DFT results

## Sr2SmSbO6 [P21/c], Sm vacancy
r2SCAN with HSE06 band edges results
remark: 4f levels left out
transition level above valence band (+3/+1): 1.08 eV
transition level below conduction band (+3/+1): 4.55 eV
transition level above valence band (+1/0): 1.26 eV
transition level below conduction band (+1/0): 4.37 eV
transition level above valence band (-2/-3): 1.78 eV
transition level below conduction band (-2/-3): 3.85 eV

## Ca2Bi2Se5 [P-3m1], Ca on Bi's site, in the growth that favours it most
r2SCAN+rVV10 with HSE06 band edges results
formation energy with Fermi level at valence band top (charge 0): 0.80 eV
formation energy with Fermi level at valence band top (charge -1): 0.81 eV

## Cu$_{3}$POSe$_{3}$ [Cm, monoclinic], O vacancy defect ($\mathrm{Vac_{O}}$), in the growth that favours it most
r2SCAN with HSE06 band edges results
remark: further charges may be stable
formation energy with Fermi level at valence band top (charge 0): 0.31 eV

## Ni$_{5}$Pr(10$\bar{1}$1) slab [P6/mmm, hexagonal], outermost layer half a layer of Ni, subsurface Ni and PrNi$_{2}$
r²SCAN results
work function: 4.0 eV

## NiAs-type NbS(10$\bar{1}$0) slab, outermost layer S, subsurface 2 Nb
r²SCAN results
tensile surface stress averaged over directions: -0.4 N/m

## InCuSiTe$_{4}$(001) slab [I$\bar{4}$, tetragonal], outermost layer Si, subsurface 2 Te, from the bulk band edges
HSE results
ionization energy: 5.7 eV

## ordered Mg$_{0.25}$Hg$_{0.5}$Cd$_{0.25}$Te(110) slab [I$\bar{4}$2m, tetragonal], outermost layer MgCdTe$_{2}$, subsurface Hg$_{2}$Te$_{2}$, from the bulk band edges
r2SCAN+rVV10 results
ionization energy: 5.3 eV

## low-temperature monoclinic BiPO$_{4}$, Mg incorporated on the Bi sublattice ($\mathrm{Mg_{Bi}}$), in the growth that favours it most
r2SCAN with HSE06 band edges results
remark: further charges may be stable
formation energy with Fermi level at valence band top (charge 0): 2.49 eV
formation energy with Fermi level at valence band top (charge -1): 3.51 eV

## ZnBaTe₂O₇ [Ama2, No. 40], Te monovacancy, 4b site (0.25, 0.43, 0.25), under growth conditions most favorable to the defect
r2SCAN with HSE06 band edges results
remark: further charges may be stable
formation energy with Fermi level in mid gap: 4.47 eV

## In3AlN4 [Cm], (001) surface, ending in half a plane of In over In and N
r²SCAN results
work function: 4.6 eV

## Sb$_{2}$AsS$_{2}$ [C2/m, monoclinic], P incorporated on the S sublattice ($\mathrm{P_{S}}$), site 4i at 0.2 0 0.74
HSE results
transition level above valence band (0/-1): 0.00 eV
transition level below conduction band (0/-1): 0.64 eV

## Nb3Au [Pm-3n], (110) surface, ending in half a plane of Au over Nb
r²SCAN results
surface energy: 2.5 J/m2

## RuIr3O8 [Immm], (101) surface, ending in half a plane of Ru over O
r²SCAN results
outer atoms move out from slab middle (Ru): -0.27 Å

## BeCd$_{4}$Se$_{5}$ [I$\bar{4}$, tetragonal], H interstitial ($\mathrm{H_{i}}$)
HSE results
transition level above valence band (+1/-1): 1.71 eV
transition level below conduction band (+1/-1): 0.26 eV

## Ba$_{2}$SiSe$_{4}$ [P2$_{1}$/m, monoclinic], Si interstitial ($\mathrm{Si_{i}}$)
r2SCAN+rVV10 with HSE06 band edges results
transition level above valence band (-1/-2): 2.62 eV
transition level below conduction band (-1/-2): 0.63 eV

## ScNb0.65Ta0.35O4 [P2/c], random alloy
r²SCAN results
formation energy: -3.4 eV/atom

## corundum-type In2O3 [R-3c], interstitial H
r2SCAN with HSE06 band edges results
transition level above valence band (+1/0): 2.72 eV
transition level below conduction band (+1/0): 0.02 eV

## NiCu$_{2}$F$_{5}$(001) slab [Cmcm, orthorhombic], outermost layer Cu, subsurface F
r²SCAN results
moment within spheres of topmost atoms (Cu): 0.44 μB
moment within spheres of topmost atoms (Ni): 1.69 μB

## ErNaCs$_{2}$Cl$_{6}$ [Fm$\bar{3}$m, cubic], Na vacancy defect ($\mathrm{Vac_{Na}}$)
r2SCAN+rVV10 with HSE06 band edges results
remark: further charges may be stable
emission width at 300 K (electron capture at charge 0): 0.75 eV

## HfLa$_{2}$O$_{5}$(101) slab [Pnma, orthorhombic], outermost layer half a layer of O, subsurface Hf
r²SCAN results
filled surface states above valence top: 0.86 eV
empty surface states below conduction bottom: 0.35 eV
tensile surface stress averaged over directions: 1.7 N/m

## monoclinic ZrO$_{2}$, Na interstitial ($\mathrm{Na_{i}}$)
r2SCAN with HSE06 band edges results
remark: further charges may be stable
transition level above valence band (+1/0): 4.69 eV
transition level below conduction band (+1/0): 0.51 eV

## h-BN [P6$_{3}$/mmc, hexagonal], C incorporated on the N sublattice next to the H interstitial ($\mathrm{C_{N}}$–$\mathrm{H_{i}}$)
PBE0 results
remark: C_N–H_i(-2) is lower with its parts further apart
transition level above valence band (0/-2): 5.28 eV

## cubic ZnIn2S4 [Fd-3m], interstitial In
r2SCAN with HSE06 band edges results
remark: further charges may be stable
unpaired electrons (charge +3): 0.00
unpaired electrons (charge +2): 1
unpaired electrons (charge +1): 0.00
unpaired electrons (charge -1): 0.00

## IrTbGe$_{2}$(001) slab [Immm, orthorhombic], outermost layer 2 Ge, subsurface 2 Ir
r²SCAN results
work function: 4.7 eV